Simulation summary

With r2SCAN+rVV10//rev-vdW-DF2, we obtain for the surface reaction HCOOH(ads) → HCOO(ads) + H(ads) on Cp-covered Mo(110) (2.3 Cp nm⁻²) (1.75 nm² cell) (remark: the same calculation in rev-vdW-DF2 missed its lab check on clean surfaces' barriers) an activation energy (Ea) relative to the adsorbed reactant state of 0.45 eV and an activation barrier for the back reaction starting from separately adsorbed products of 1.88 eV.
With optB88-vdW//rev-vdW-DF2, we obtain for the reaction Ru(acac)* → Ru* + acac* on Ru(0001) (acac: acetylacetonate) (remark: the same calculation in rev-vdW-DF2 missed its lab check) an activation energy (Ea) relative to the adsorbed reactant state of 0.67 eV.
With rev-vdW-DF2, we obtain for the elementary step CH3C(CH)(CH3)NH2* + * → CH3C(C)(CH3)NH2* + H* on Rh(111) (remark: this method missed its lab check) an activation energy (Ea) relative to the adsorbed reactant state of 0.32 eV.